First-principles data

r²SCAN+D3(BJ)-ATM predicts that neutral C_i in Ca3MgPd8 [Cm, No. 8] (36-atom simulation cell, with respect to the elemental phases) (remark: doubtful) has an energy of formation of 1.96 eV.
r²SCAN predicts that neutral Pt_Ru (6-fold site) in La8Ru3Pt2 [P-1, No. 2] (26-atom simulation cell, with respect to the elemental phases) has an energy of formation of -1.90 eV.
r²SCAN gives neutral Cd_i in CdSb2 [I4122, No. 98] (24-atom host supercell, Cd-rich regime) an energy of formation of 0.93 eV.
GGA-PBEsol predicts that neutral Cu_i in Sr6N2OF3 [C2/m, No. 12] (36-atom simulation cell, with respect to the elemental phases) has an energy of formation of 2.90 eV.